DFT results

| crystal | space group | case | functional | vacancy-induced change in total magnetic moment [Bohr magnetons] |
|---|---|---|---|---|
| Cu2ZnSiTe3S | Cm, monoclinic | neutral V(S) center | r²SCAN+rVV10 | 0.00 |
| FeNiPt6 | P4/mmm, tetragonal | neutral V(Ni) center | r²SCAN | -1.33 |
| inverse perovskite Sc3AlN | - | neutral V(N) center | r²SCAN | 0.00 |
| NbB3 | C2/c, monoclinic | neutral V(Nb) center | r²SCAN | 0.00 |